{"formula": "MgCa4Te5", "sg": "R-3m, rhombohedral", "case": "(11-20) face, film 8.8 angstroms in thickness", "xc": "HSEsol", "electron affinity [eV]": 2.50}
{"formula": "Hg2Cd2MgSe5", "sg": "I-4m2, tetragonal", "case": "(100) face, film 4.3 angstroms in thickness", "xc": "GGA-PBEsol", "electron affinity [eV]": 4.11}
{"formula": "Ga2In2N3As", "sg": "P3m1, trigonal", "case": "(11-20) face, film 8.9 angstroms in thickness", "xc": "GGA-PBEsol", "electron affinity [eV]": 4.66}
{"formula": "CuSrAs", "case": "thin film exposing the (11-20) face, approximately 8 Å thick, indexed in the unit cell of the ordered structure", "xc": "LDA", "electron affinity [eV]": 3.27}
{"formula": "Cr2TeO6", "case": "thin film exposing the (001) face, approximately 9 Å thick, with S on the outermost O sites", "xc": "r²SCAN", "electron affinity [eV]": 5.88}
{"formula": "ZrS2I2", "sg": "C2/m, monoclinic", "case": "freestanding sheet, thickness 1 layer", "xc": "HISS+SOC", "electron affinity [eV]": 4.27}
{"formula": "Sc2S2Te", "sg": "Immm, orthorhombic", "case": "(010) face, film 7.6 angstroms in thickness", "xc": "GGA-PBEsol", "electron affinity [eV]": 4.29}
{"formula": "BiScTe3", "sg": "R3m", "case": "sheet, 1 layer", "xc": "r2SCAN+D3(BJ)", "remark": "doubtful", "electron affinity [eV]": 4.69}
{"formula": "MnCr2O8", "sg": "P-3", "case": "sheet, 2 layers", "xc": "LDA", "electron affinity [eV]": 7.38}
{"formula": "HfNH", "sg": "F-43m", "case": "(110) surface, 7.0 Å film", "xc": "sX-LDA", "electron affinity [eV]": 2.74}
{"formula": "SnO2", "sg": "Fd-3m", "case": "(001) surface, 8.9 Å film", "lab value": "SnO2 (P42/mnm): electron affinity = 4.8 eV", "xc": "r2SCAN+rVV10", "electron affinity [eV]": 4.95}
{"formula": "SnPo", "sg": "F-43m, cubic", "case": "(110) face, film 7.6 angstroms in thickness", "xc": "mTASK", "electron affinity [eV]": 3.36}